interstitial O near the interface of amorphous Al2O3 on amorphous InGa3Zn2O8, 0.2 Å into the amorphous Al2O3 from interface 1, bonded to 1 Ga + 1 O at charge +1, bonded to 2 Ga + 1 Zn at charge -2 / DFT-HSE06 (remark: one site in one model; this method missed its lab check; includes rebonding) / vertical level above valence band of amorphous InGa3Zn2O8 (charge +1 to 0) 3.70 eV / relaxation energy after the vertical transition (charge +1 to 0) 1.95 eV / mass-weighted displacement ΔQ between the charge states (+1/0) 8.4 amu^½ Å